Calculated properties

formula  space group  system  theory  remark  result  measured
Ga1 In3 Te4(010)  P$\bar{1}$  7.0 Å film  rev-vdW-DF2  -  electronic density of states near the Fermi level (within about 0.2 eV) 0.446 states/eV per atom  -
NbW2Mo2C5  P3m1  -  GGA-PBEsol  -  electronic density of states near the Fermi level (within about 0.4 eV) 0.312 states/eV per atom  -
Ge1 Pd1 Pt1 Si1  Pm  neutral missing Si atom (VSi) (next to 2 Pd and 4 Pt), 32-atom cell, from the pure elements  r²SCAN  doubtful: it includes the strain energy of another functional's geometry  ΔE$_f$ 0.80 eV  -
Al2 As2 Ga3 In1 N4  Cm  -  GGA-PBE  -  volume per atom 15.3 A^3/atom  -
Hf4 N5 Zr1  R$\bar{3}$m  neutral missing N atom (VN) (site 3 of 3), 30-atom cell  LAK  -  electronic density of states near the Fermi level (within about 0.4 eV) 0.306 states/eV per atom  -
Ge2 Se1 Sn1 Te2  P3m1  -  DFT-LDA  -  incompressibility 46 GPa  -
As4 La1 Pd4 Sr1(010)  C2/m  6.5 Å film  GGA-PBE  -  electronic density of states near the Fermi level (within about 0.2 eV) 0.489 states/eV per atom  -
nickel monosilicide  -  slab model of the (001) surface, about 8 Å thick  DFT-LDA  -  electronic density of states near the Fermi level (within about 0.2 eV) 0.401 states/eV per atom  -
Mo1 N5 Ti4  C2/m  S on the N site (SN) (next to 2 Mo and 4 Ti), 1 in 15  DFT-LDA  -  electronic density of states near the Fermi level (within about 0.4 eV) 0.418 states/eV per atom  -
PbSiC2  R3m  -  MACE-MPA-0 (machine-learned potential)  -  formation enthalpy 0.75 eV atom⁻¹  -
S4 Se2 W3  -  Sb on the Se site (SbSe) in a sheet, 25% Sb  GGA-PBE  -  thickness d from the bottommost to the topmost atom 3.673 angstrom; average bond length at the dopant site (3 nearest neighbors) 2.803 angstrom; change in the in-plane area per atom -0.130 %  -
MgO  Fm-3m  (110) surface, 4.5 Å film  RPBE+D3  -  ionization potential 4.34 eV  MgO (Fm-3m): ionisation energy 6.7 eV (MIES)
lithium oxide(111)  Fm$\bar{3}$m  7.9 Å film  MACE-MPA-0 (machine-learned potential)  -  γ$_{surf}$ 0.44 J/m^2  -
cubic germanium telluride(100)  -  6.0 Å film  GGA-PBEsol  -  CBM depth below vacuum 3.47 eV  GeTe (R3m): electron affinity 4.2 eV (2e+20 carriers per cm³, from Al-Al2O3-GeTe junction, tunnelling)
indium arsenide  -  slab model of the (110) surface, about 13 Å thick  GGA-PBE  -  a 4.374 angstrom; b-axis lattice constant 6.186 angstrom; nearest-neighbor distance averaged over all atoms 2.661 angstrom; thickness d from the bottommost to the topmost atom 11.47 angstrom  -
Bi1 Sb1 Se2 Te1  R3m  -  DFT-LDA  doubtful: it includes the strain energy of another functional's geometry  formation enthalpy -0.22 eV atom⁻¹  -
niobium disulfide(001)  P4$_2$/mnm  4.9 Å film  vdW-DF-C09  -  workfunction 4.71 eV  -
Al1 In1 N2(100)  Pna2$_1$  5.8 Å film  HSE06@PBE  -  ionization potential 6.20 eV  -
rock-salt GeC  Fm-3m  (001) surface, 19.5 Å film  r²SCAN  -  electronic density of states near the Fermi level (within about 0.2 eV) 0.358 states/eV per atom  -
As1 O8 P1 Sc2  I$\bar{4}$m2  neutral antisite P on the As sublattice (PAs), 48-atom cell, from the pure elements  GGA-PBE  -  ΔE$_f$ -3.90 eV  -
As1 In4 N1 P2(11$\bar{2}$0)  R3m  10.1 Å film  RPBE  -  ionization potential 4.87 eV  -
Ni1 Sn8 Zn1(100)  C222  6.5 Å film  GGA-PBEsol  -  calculated band gap E$_g$ 0.00 eV  -
Mg1 Pb1 Se1 Te1  R3m  neutral Mg interstitial (Mg$_{i}$), 28-atom cell, from the pure elements  r²SCAN+rVV10  -  ΔE$_f$ 1.71 eV  -
Au2 Ba1 Mn1  P4/mmm  -  RPBE  -  magnetic moment per atom 1.06 Bohr magnetons per atom  -
skippenite (Bi2Se2Te)  R-3m  neutral Bi-on-Se antisite, 35-atom cell  HSE  doubtful  net spin magnetic moment per cell 1 Bohr magnetons  -
Mo1 Si4 W1(110)  P4/mmm  4.6 Å film  GGA-PBE  -  workfunction 4.43 eV  -
Co3B  Pnma  (001) surface, 4.3 Å film  GGA-PBEsol  -  magnetic moment per atom 0.95 Bohr magnetons per atom  -
Mo1 N1 Ti1(100)  Imma  4.1 Å film  optB88-vdW  -  electronic density of states near the Fermi level (within about 0.2 eV) 0.958 states/eV per atom  -
Ag4 Sb2 Sr1  R$\bar{3}$m  Bi on the Sb site (BiSb), 1 in 8  r²SCAN  -  electronic density of states near the Fermi level (within about 0.4 eV) 0.131 states/eV per atom  -
Si2 Ta1 Ti1  Immm  under +1% of biaxial strain in the (010) plane (on the ordered crystal's own axes)  GGA-PBE  -  electronic density of states near the Fermi level (within about 0.4 eV) 0.519 states/eV per atom  -
Fe3 Sn1(0001)  P6$_3$/mmc  6.4 Å film  GGA-PBEsol  -  nearest-neighbor distance averaged over all atoms 2.487 angstrom; vertical distance between the film's topmost and bottommost nuclei 4.831 angstrom; shortest nearest-neighbor distance 2.390 angstrom  -
In1 N2 Sc1(110)  P4/mmm  4.6 Å film  GGA-PBE  -  ionization potential 3.76 eV  -